First-principles data

polar Pca2₁ phase of HfO2 with 6.25 cat.% Sn, (111) film, +2% biaxial strain, Hf30Sn2O64 SQS cell, single domain, axis 1 = long axis, axis 3 ∥ P (fluorite reference) by r2SCAN (remark: not checked against measurements) -> piezoelectric tensor component e33 -2.07 C m⁻², piezoelectric tensor component e31 -4.02 C m⁻², piezoelectric tensor component e32 -2.15 C m⁻², piezoelectric tensor component e15 -0.69 C m⁻², piezoelectric tensor component e24 0.45 C m⁻²
O2* dissociation to 2 O* on Rh(111) pre-covered with 11.9 O atoms/nm², surface cell area 1.01 nm² by harmonic transition-state theory on optB88-vdW//rev-vdW-DF2 (remark: the same calculation in rev-vdW-DF2 missed its lab check on clean surfaces' barriers; any barrier to entering the layer is left out) -> log10 of the reactive sticking coefficient at 300 °C, neglecting site blocking by the layer -4.4
methylated amorphous SiO2 as a model for SiOCH, with 2.8 Si–CH3 nm⁻² and 1.4 OH nm⁻², reaction O-H* + Ru(C6H6)(chd) → O-Ru(C6H6)(chd·H)* (Ru(C6H6)(chd) = (benzene)(1,3-cyclohexadiene)ruthenium) at a full inhibitor layer of acetic acid (bound by AcOH + OH* → C2H3O2* + H2O; 0.7 per nm²), 1.45 nm² surface unit cell, gas-phase pressure of 10 Pa by transition-state theory on rev-vdW-DF2//r2SCAN+rVV10 (remark: not checked against measurements; a spectator ligand has slipped on or left its metal; from a constrained structure, not a true saddle; one patch of a glass that a learned potential made; the slab may have a lower form; with estimated vibrations) -> Arrhenius Ea of the reaction from the adsorbed state at 250 °C 2.12 eV, log k (base 10, k in s⁻¹) for the surface reaction from the adsorbed state at 250 °C -8.9, log10 kr (reverse reaction, kr in s⁻¹) at 250 °C 5.4, log10 of the site-normalised forward rate (s⁻¹) at 250 °C, reverse step neglected -18.5
gas-phase dissociation CuCp(CO)⁺ → CuCp + CO⁺ by ωB97M-V//ωB97X-D3(BJ) (remark: not checked against measurements) -> reaction energy for dissociation at 0 K 8.20 eV
aqueous reaction Si(OH)2NH(SiH2NH)2 (ring cluster model of silicon nitride) + H3O⁺ with acid hydrolysis of the Si–N bond at Si(OH)2-NH, associative pathway, 3 additional explicit waters, etchant concentration 1 mol/L by ωB97M-V/SMD//B3LYP-D4 (remark: this method missed its lab check) -> ΔGRC relative to isolated reactants (T = 25 °C) 16.6 kJ/mol, first transition-state free energy referenced to the reactants at infinite separation (silicon–oxygen bond formation, 25 °C) 31.8 kJ/mol, relative Gibbs energy of intermediate 1 (adduct, 25 °C, separated reactants = 0) 21.5 kJ/mol, Gibbs free energy of the second intermediate (adduct) relative to the separated reactants at 25 °C 44.9 kJ/mol, ΔG of the product complex vs. separated reactants (25 °C) -47.7 kJ/mol
monoclinic Nb7P4 (space group C2/m, #12), r2SCAN-relaxed structure, b < c < a by HSE06 + Boltzmann transport with a constant mean free path (remark: not checked against measurements) -> transverse orbital magnetoresistance Δρ/ρ at Bλ = 100 T nm (averaged over three axes) 5.4 %, transverse orbital magnetoresistance Δρ/ρ at Bλ = 1000 T nm (averaged over three axes) 98 %, orbital contribution to the longitudinal magnetoresistance at Bλ = 100 T nm, averaged over x, y and z 3.3 %, orbital contribution to the longitudinal magnetoresistance at Bλ = 1000 T nm, averaged over x, y and z 45 %
reaction of the F⁻ anion with GeF3–SiH3 (model compound for SiGe) that cleaves the Ge–Si linkage in water, associative pathway, 3 additional explicit waters, etchant concentration 1 mol/L by DLPNO-CCSD(T)/CBS//B3LYP-D4 plus ωB97M-V/SMD solvation (remark: this method missed its lab check) -> ΔGRC relative to isolated reactants (T = 25 °C) 42.9 kJ/mol, relative Gibbs energy of intermediate 1 (adduct, 25 °C, separated reactants = 0) -4.3 kJ/mol, relative free energy of TS2 at 25 °C (Ge-O bond formation, separated reactants taken as zero) 13.3 kJ/mol, Gibbs free energy of the second intermediate (adduct) relative to the separated reactants at 25 °C 17.8 kJ/mol, free energy of TS3 with respect to the isolated reactants at 25 °C for Ge–Si bond cleavage with 2 hydrogen transfers 172.9 kJ/mol, ΔG of the product complex vs. separated reactants (25 °C) -26.3 kJ/mol
TaP (space group I41md), free-standing 0.66 nm thick (100) film, 4 atomic layers, 300 K, current along [001] by RPBE on rescaled r2SCAN geometries (remark: not checked against measurements) -> ballistic conductance per unit width for a Fermi level shift of -0.2 eV 1.64 G₀/nm, ballistic conductance per unit width for a Fermi level shift of -0.1 eV 1.22 G₀/nm, ballistic conductance per unit width for a Fermi level shift of +0.1 eV 2.28 G₀/nm, ballistic conductance per unit width for a Fermi level shift of +0.2 eV 3.12 G₀/nm